Relaxed structures from a DFT study of Sb on P's site at the In core of the 90° Shockley partial in InP (F-43m)

They can include metastable forms and reference structures, such as a clean host or a free molecule. Learned potentials proposed many of the starting structures, and made any amorphous part.

The defect in the dipole's cell (In288P287Sb), relaxed in r2SCAN:
576
Lattice="20.4103 -20.5032 0.021 22.9027 20.5032 -0.0398 0 0 16.707" pbc="T T T"
In 23.592 -16.631 0.022
P 23.502 -14.077 0.009
P 11.421 -10.677 0.023
P 21.137 -7.259 0.002
P 28.302 -7.263 0.001
In 8.97 -6.408 0.029
In 23.546 -6.396 0
In 30.702 -6.432 0.023
P 8.887 -3.861 0.045
P 30.781 -3.865 0.009
P 37.691 -3.93 -0.001
P 23.696 -3.835 -0.004
In 18.934 -2.984 -0.002
P 19.374 -0.452 -0.007
In 1.059 0.427 0.024
P 36.874 2.934 -0.008
P 7.951 3.024 -0.004
P 22.076 2.99 -0.011
In 17.388 3.906 -0.005
In 24.491 3.865 -0.013
P 17.447 6.448 0.005
P 24.601 6.419 -0.006
P 31.885 6.357 0.039
In 34.309 7.246 -0.007
In 19.837 7.284 -0.004
In 27.022 7.262 0
P 12.652 9.798 -0.014
P 19.843 9.834 0.004
P 27.054 9.822 -0.006
In 15.046 10.629 0.032
In 22.238 10.693 -0.009
In 29.475 10.676 0.009
P 22.181 13.25 -0.015
P 29.445 13.236 -0.015
In 17.392 14.025 -0.004
In 24.585 14.103 -0.023
In 19.637 17.493 -0.032
P 3.472 -0.447 0.092
In 31.867 3.779 0.113
P 15.007 13.177 0.088
In 8.258 0.465 0.153
In 14.578 0.602 0.2
In 33.183 -3.09 0.288
P 33.928 -0.619 0.902
In 12.092 0.599 1.456
P 36.001 -0.631 1.742
P 12.764 -3.722 1.931
In 12.68 -6.301 2.031
P 30.052 -0.499 2.006
In 25.392 0.447 1.991
In 40.823 0.449 2.046
P 11.434 3.038 2.013
In 6.755 3.923 2.045
In 13.793 3.944 2.049
In 9.066 7.288 2.033
In 23.223 17.507 2.047
P 17.615 -17.505 2.09
In 20.026 -16.644 2.097
P 19.909 -14.09 2.093
P 27.079 -14.038 2.072
In 15.03 -13.267 2.098
In 22.313 -13.229 2.097
P 15.038 -10.688 2.093
P 22.283 -10.674 2.09
P 29.448 -10.673 2.078
In 31.86 -9.898 2.088
In 10.223 -9.78 2.121
In 17.465 -9.823 2.095
In 24.684 -9.819 2.087
P 31.845 -7.36 2.093
P 17.52 -7.257 2.1
P 24.721 -7.263 2.085
P 10.246 -7.199 2.115
In 19.945 -6.402 2.093
In 27.12 -6.421 2.085
P 27.227 -3.862 2.076
P 5.225 -3.811 2.1
P 20.102 -3.842 2.098
In 36.513 -3.143 2.102
In 22.525 -2.965 2.08
In 29.623 -3.04 2.094
In 7.651 -2.916 2.137
In 15.289 -2.929 2.061
P 15.923 -0.444 2.124
P 22.953 -0.426 2.059
In 4.782 0.442 2.119
In 18.293 0.427 2.11
P 4.394 2.99 2.065
P 18.514 2.984 2.083
P 25.712 2.993 2.063
In 35.543 3.718 2.08
In 28.165 3.824 2.072
In 20.905 3.856 2.084
P 35.509 6.314 2.069
P 21.01 6.413 2.086
P 28.245 6.39 2.082
P 13.844 6.479 2.082
In 30.678 7.236 2.133
In 16.249 7.263 2.094
In 23.409 7.282 2.084
P 16.246 9.809 2.116
P 23.44 9.841 2.082
P 30.709 9.816 2.098
In 18.637 10.661 2.094
In 25.85 10.7 2.08
P 18.584 13.213 2.095
P 25.815 13.262 2.069
In 20.969 14.083 2.076
In 28.233 14.129 2.072
P 20.835 16.639 2.056
P 22.807 20.05 2.064
In 34.225 -6.541 2.223
P 7.239 -0.378 2.297
P 33.033 2.882 2.251
P 34.165 -4.002 2.41
In 32.352 0.414 2.652
P 12.326 -0.417 3.851
In 28.831 0.429 4.037
In 37.073 0.423 3.993
In 11.652 -2.882 4.087
P 26.448 -0.438 4.13
P 39.548 -0.442 4.062
In 1.129 0.435 4.148
P 14.929 2.973 4.12
P 36.846 2.967 4.149
P 7.878 3.109 4.144
In 39.284 3.839 4.132
In 10.271 3.939 4.111
P 10.258 6.482 4.12
P 24.44 16.651 4.14
In 19.636 17.524 4.133
P 21.226 -17.517 4.178
In 23.627 -16.658 4.181
P 16.274 -14.105 4.179
P 23.504 -14.103 4.179
In 18.695 -13.245 4.18
In 25.896 -13.239 4.177
P 11.428 -10.689 4.199
P 18.677 -10.686 4.177
P 25.85 -10.689 4.176
In 28.25 -9.87 4.171
In 13.838 -9.768 4.172
In 21.089 -9.826 4.178
P 21.141 -7.268 4.175
P 28.248 -7.328 4.175
P 13.867 -7.185 4.153
In 30.66 -6.594 4.188
In 16.316 -6.364 4.184
In 23.545 -6.399 4.17
In 9.036 -6.24 4.192
P 30.641 -4.07 4.166
P 37.702 -3.906 4.204
P 16.438 -3.801 4.192
P 23.688 -3.844 4.166
P 9.072 -3.634 4.196
In 3.941 -2.983 4.18
In 18.904 -2.962 4.179
In 26.092 -2.984 4.161
P 3.535 -0.44 4.166
P 19.372 -0.432 4.238
In 14.723 0.4 4.195
In 21.8 0.439 4.178
P 29.358 2.947 4.183
P 22.093 2.99 4.166
In 17.317 3.831 4.163
In 24.508 3.859 4.155
P 31.881 6.349 4.244
P 17.412 6.391 4.181
P 24.62 6.421 4.165
In 34.312 7.23 4.165
In 12.655 7.289 4.169
In 19.806 7.25 4.173
In 27.038 7.283 4.166
P 12.641 9.829 4.175
P 19.831 9.806 4.177
P 27.083 9.852 4.164
In 15.05 10.612 4.212
In 22.225 10.678 4.17
In 29.505 10.735 4.174
P 22.177 13.236 4.162
P 29.512 13.317 4.156
In 17.393 14.041 4.189
In 24.579 14.095 4.155
In 31.85 3.771 4.333
P 15.026 13.152 4.265
In 8.361 0.591 4.405
In 32.927 -3.127 4.489
P 32.251 -0.638 5.128
In 10.856 0.591 5.653
P 30.173 -0.633 5.948
P 36.109 -0.507 6.135
In 40.814 0.432 6.144
In 29.582 -3.126 6.239
In 25.365 0.463 6.247
P 11.437 3.041 6.176
In 20.894 3.841 6.25
In 13.827 3.858 6.223
In 28.132 3.857 6.245
P 13.837 6.415 6.239
In 9.066 7.275 6.222
P 25.804 13.243 6.242
In 20.974 14.094 6.248
In 28.219 14.107 6.239
P 20.835 16.653 6.224
In 23.224 17.525 6.226
P 22.845 20.074 6.191
P 17.598 -17.518 6.26
In 20.018 -16.661 6.265
P 19.9 -14.103 6.269
P 27.079 -14.06 6.274
In 15.072 -13.223 6.267
In 22.308 -13.249 6.268
P 15.056 -10.657 6.255
P 22.275 -10.689 6.267
P 29.449 -10.681 6.261
In 31.853 -9.88 6.289
In 10.221 -9.769 6.28
In 17.481 -9.812 6.263
In 24.671 -9.821 6.26
P 17.534 -7.254 6.256
P 24.705 -7.269 6.263
P 31.843 -7.339 6.3
P 10.236 -7.183 6.276
In 19.956 -6.399 6.262
In 27.108 -6.448 6.265
In 12.676 -6.299 6.262
P 27.19 -3.895 6.261
P 5.201 -3.843 6.261
P 20.11 -3.845 6.255
P 12.747 -3.716 6.269
In 36.504 -3.054 6.276
In 22.532 -2.974 6.258
In 7.616 -2.927 6.26
In 15.253 -2.911 6.301
P 6.979 -0.443 6.303
P 22.962 -0.437 6.263
In 4.614 0.428 6.294
In 18.126 0.433 6.309
P 4.382 2.987 6.256
P 18.489 2.979 6.256
P 25.694 3.006 6.254
In 35.635 3.839 6.278
In 6.757 3.894 6.256
P 21.004 6.402 6.258
P 28.236 6.416 6.262
P 35.559 6.397 6.253
In 16.232 7.245 6.27
In 23.406 7.268 6.251
In 30.666 7.268 6.307
P 16.243 9.794 6.297
P 23.436 9.828 6.255
P 30.704 9.841 6.27
In 18.636 10.647 6.265
In 25.847 10.684 6.251
P 18.594 13.199 6.266
In 34.234 -6.534 6.368
P 15.665 -0.375 6.419
P 33.216 2.937 6.432
P 34.188 -3.99 6.486
In 33.836 0.462 6.825
P 10.581 -0.432 8.03
In 29.131 0.435 8.191
In 37.349 0.401 8.163
In 25.889 -13.19 8.342
P 25.87 -10.643 8.348
In 13.846 -9.802 8.35
In 28.276 -9.817 8.345
P 13.901 -7.233 8.324
In 16.339 -6.395 8.349
P 16.491 -3.842 8.344
In 26.102 -2.959 8.343
In 11.273 -2.901 8.257
P 19.374 -0.451 8.343
P 39.731 -0.459 8.27
P 26.647 -0.432 8.261
In 21.775 0.443 8.328
P 36.874 2.933 8.344
P 7.934 2.982 8.317
P 22.077 2.992 8.343
P 29.393 2.975 8.311
P 15.005 3.107 8.336
In 10.296 3.89 8.277
In 17.381 3.901 8.349
In 24.492 3.867 8.34
In 39.287 3.853 8.32
P 10.255 6.439 8.302
P 24.603 6.422 8.347
In 12.657 7.246 8.327
In 34.309 7.244 8.343
In 19.835 7.283 8.349
P 12.648 9.789 8.34
P 27.056 9.828 8.347
In 22.239 10.695 8.343
P 29.442 13.25 8.338
P 22.185 13.252 8.338
In 17.39 14.022 8.349
In 24.59 14.107 8.331
P 24.457 16.664 8.314
In 19.637 17.49 8.32
P 21.216 -17.519 8.356
In 23.614 -16.656 8.361
P 16.278 -14.092 8.359
P 23.508 -14.095 8.356
In 18.698 -13.235 8.358
P 11.424 -10.679 8.368
P 18.675 -10.675 8.357
In 21.088 -9.817 8.354
P 21.137 -7.258 8.356
P 28.302 -7.263 8.354
In 8.955 -6.369 8.365
In 23.546 -6.396 8.355
In 30.701 -6.432 8.376
P 30.78 -3.865 8.362
P 37.691 -3.933 8.352
P 8.856 -3.814 8.365
P 23.696 -3.835 8.35
In 3.967 -2.972 8.361
In 18.934 -2.983 8.35
P 3.53 -0.434 8.421
In 1.103 0.428 8.353
In 8.181 0.402 8.353
P 17.445 6.444 8.358
P 31.885 6.357 8.391
In 27.022 7.268 8.353
P 19.844 9.834 8.356
In 15.042 10.623 8.385
In 29.475 10.687 8.36
P 15.005 13.172 8.441
In 31.866 3.78 8.466
In 33.182 -3.09 8.642
In 14.549 0.594 8.552
P 33.927 -0.619 9.256
In 12.061 0.589 9.828
P 36 -0.63 10.094
P 12.763 -3.725 10.273
In 25.392 0.446 10.343
P 17.615 -17.506 10.438
In 20.026 -16.644 10.442
P 19.909 -14.09 10.443
P 27.079 -14.042 10.414
In 15.03 -13.267 10.45
In 22.313 -13.23 10.437
P 15.038 -10.688 10.445
P 22.283 -10.675 10.439
P 29.448 -10.674 10.429
In 31.859 -9.898 10.44
In 17.464 -9.823 10.447
In 24.685 -9.82 10.443
P 31.844 -7.36 10.445
P 24.721 -7.264 10.441
P 10.245 -7.203 10.436
In 19.945 -6.402 10.446
In 27.12 -6.421 10.438
In 12.68 -6.303 10.378
P 27.227 -3.862 10.429
In 22.525 -2.965 10.433
In 29.623 -3.04 10.447
In 15.287 -2.927 10.41
P 30.051 -0.499 10.359
P 22.952 -0.426 10.411
In 40.822 0.449 10.381
P 4.394 2.989 10.427
P 11.427 3.036 10.371
P 18.512 2.984 10.436
P 25.712 2.993 10.415
In 35.543 3.718 10.432
In 28.165 3.823 10.425
In 6.755 3.918 10.368
In 13.79 3.939 10.401
In 20.904 3.856 10.436
P 35.509 6.314 10.42
P 21.009 6.412 10.439
P 28.245 6.389 10.434
P 13.843 6.474 10.436
In 9.066 7.288 10.38
In 16.247 7.261 10.446
In 23.408 7.282 10.437
P 23.439 9.841 10.435
P 30.708 9.814 10.446
In 18.636 10.66 10.446
In 25.85 10.7 10.435
P 18.583 13.212 10.447
P 25.815 13.262 10.425
In 20.969 14.083 10.428
In 28.232 14.13 10.432
P 20.835 16.638 10.41
In 23.223 17.507 10.402
P 22.805 20.049 10.375
In 10.222 -9.782 10.46
P 17.519 -7.257 10.452
P 5.226 -3.809 10.463
P 20.102 -3.842 10.45
In 36.513 -3.143 10.454
In 7.655 -2.918 10.497
P 15.921 -0.442 10.465
In 4.779 0.442 10.492
In 18.291 0.427 10.458
In 30.678 7.235 10.483
P 16.246 9.807 10.469
In 34.225 -6.542 10.576
P 7.238 -0.375 10.559
P 33.033 2.882 10.603
P 34.165 -4.003 10.763
In 32.352 0.414 11.006
P 12.351 -0.439 12.212
In 37.077 0.424 12.344
In 11.664 -2.904 12.441
P 39.554 -0.439 12.406
In 28.831 0.428 12.391
P 21.214 -17.515 12.528
In 23.606 -16.634 12.521
P 16.274 -14.105 12.532
P 23.498 -14.085 12.526
In 25.902 -13.252 12.53
In 18.695 -13.245 12.531
P 11.425 -10.688 12.545
P 18.676 -10.686 12.53
P 25.853 -10.699 12.529
In 28.249 -9.87 12.522
In 13.836 -9.77 12.524
In 21.089 -9.827 12.529
P 21.14 -7.269 12.528
P 28.248 -7.328 12.528
P 13.864 -7.186 12.503
In 30.66 -6.594 12.54
In 16.314 -6.364 12.536
In 23.545 -6.4 12.525
In 9.046 -6.286 12.526
P 30.641 -4.07 12.52
P 16.436 -3.801 12.543
P 23.688 -3.844 12.52
P 9.097 -3.695 12.521
In 3.943 -2.993 12.548
In 18.902 -2.963 12.531
In 26.092 -2.985 12.515
P 3.473 -0.453 12.495
P 26.448 -0.439 12.483
In 1.082 0.433 12.474
In 14.74 0.395 12.546
In 21.799 0.438 12.53
P 29.358 2.946 12.536
P 14.928 2.97 12.474
P 22.091 2.988 12.518
P 36.845 2.967 12.502
P 7.892 3.162 12.476
In 17.315 3.83 12.516
In 39.284 3.839 12.482
In 24.507 3.856 12.507
In 10.286 3.976 12.464
P 17.411 6.389 12.533
P 24.618 6.417 12.517
P 10.266 6.511 12.473
In 19.805 7.248 12.526
In 34.312 7.23 12.516
In 12.665 7.302 12.523
In 27.036 7.276 12.518
P 12.646 9.839 12.528
P 19.828 9.804 12.53
P 27.08 9.843 12.517
In 22.223 10.675 12.523
In 29.503 10.722 12.525
P 22.172 13.232 12.516
P 29.51 13.3 12.51
In 17.395 14.044 12.541
In 24.573 14.09 12.51
P 24.438 16.646 12.496
In 19.636 17.525 12.485
P 37.702 -3.904 12.557
P 19.371 -0.433 12.587
In 8.486 0.673 12.551
P 31.881 6.348 12.596
In 15.055 10.618 12.565
P 15.027 13.156 12.618
In 31.85 3.77 12.686
In 32.927 -3.127 12.842
P 32.253 -0.637 13.482
In 10.881 0.602 13.996
P 30.175 -0.633 14.302
P 36.117 -0.505 14.49
In 40.807 0.431 14.498
P 11.436 3.056 14.531
P 22.836 20.076 14.544
P 17.593 -17.519 14.614
In 20.01 -16.659 14.619
P 19.898 -14.102 14.623
P 27.08 -14.083 14.629
In 15.072 -13.223 14.621
In 22.305 -13.243 14.621
P 15.054 -10.657 14.609
P 22.275 -10.685 14.621
P 29.446 -10.677 14.615
In 31.852 -9.878 14.642
In 10.222 -9.781 14.634
In 17.48 -9.813 14.617
In 24.675 -9.827 14.612
P 17.532 -7.254 14.609
P 24.706 -7.273 14.616
P 10.239 -7.198 14.63
In 19.954 -6.401 14.615
In 27.108 -6.449 14.619
In 12.676 -6.308 14.618
P 5.199 -3.895 14.616
P 27.19 -3.895 14.615
P 20.108 -3.846 14.608
P 12.753 -3.724 14.627
In 7.667 -3.106 14.613
In 29.583 -3.126 14.592
In 36.505 -3.052 14.629
In 22.53 -2.974 14.611
Sb 6.971 -0.432 14.613
P 22.959 -0.437 14.616
In 4.409 0.496 14.647
In 25.363 0.461 14.6
P 4.343 3.041 14.61
P 18.489 2.977 14.609
P 25.693 3.004 14.607
In 20.893 3.838 14.602
In 35.636 3.841 14.631
In 6.756 3.857 14.616
In 13.83 3.862 14.577
In 28.131 3.854 14.598
P 13.841 6.419 14.592
P 21 6.398 14.612
P 28.235 6.413 14.616
P 35.558 6.4 14.607
In 16.236 7.247 14.624
In 9.06 7.279 14.576
In 23.402 7.26 14.604
P 23.427 9.817 14.609
P 30.703 9.834 14.623
In 18.637 10.648 14.619
In 25.838 10.663 14.605
P 18.593 13.2 14.619
P 25.784 13.218 14.596
In 20.972 14.094 14.601
In 28.198 14.064 14.593
P 20.831 16.653 14.578
In 23.219 17.525 14.579
P 31.843 -7.337 14.653
In 34.235 -6.532 14.722
In 15.257 -2.913 14.656
In 18.133 0.432 14.663
In 30.665 7.262 14.66
P 16.244 9.797 14.651
P 34.189 -3.988 14.84
P 15.675 -0.378 14.774
P 33.217 2.937 14.785
In 33.84 0.462 15.177
P 10.607 -0.431 16.38
In 29.131 0.435 16.545
In 37.354 0.402 16.522
In 11.285 -2.905 16.616
P 39.738 -0.455 16.634
P 26.646 -0.432 16.614
In 10.312 3.922 16.636
P 21.204 -17.518 16.713
P 16.278 -14.091 16.714
In 18.698 -13.236 16.714
In 25.895 -13.2 16.696
P 18.674 -10.675 16.711
P 25.872 -10.65 16.701
In 13.845 -9.804 16.706
In 21.088 -9.818 16.709
In 28.276 -9.817 16.7
P 13.899 -7.235 16.682
In 16.338 -6.396 16.704
P 16.491 -3.843 16.701
In 3.969 -2.982 16.7
In 26.102 -2.959 16.697
In 21.775 0.442 16.683
P 29.393 2.975 16.665
P 15.013 3.116 16.689
In 39.287 3.853 16.677
P 10.262 6.464 16.656
In 12.666 7.258 16.679
P 24.455 16.66 16.664
